## ZnZrSe3 in P-3m1
r2SCAN meta-GGA results
calculated E$_{gap}$: 0.81 eV